Simulation summary

[HSE] alpha-Al2O3 in No. 167, temperature: 300: lattice thermal cond. κ_latt ∥ c (T = 300 K, HSE06, Boltzmann eq.) = 38.11 W/(m K); vs expt.: thermal conductivity = 35 W/(m K) (sapphire, single crystal, along c, 311 K, high vacuum apparatus)
[HSE] chalcopyrite InAgTe2, temperature: 300: lattice thermal cond. κ_latt ∥ c (T = 300 K, HSE06, Boltzmann eq.) = 2.43 W/(m K); vs expt.: thermal conductivity = 1.55 W/(m K) (chalcopyrite)
[HSE] CuHg2BS4 in I-4, temperature: 300: lattice thermal cond. κ_latt ∥ c (T = 300 K, HSE06, Boltzmann eq.) = 0.89 W/(m K)
[HSE] GaInAg2Te2Se2 in No. 5, temperature: 300: lattice thermal cond. κ_latt ∥ c (T = 300 K, HSE06, Boltzmann eq.) = 0.91 W/(m K)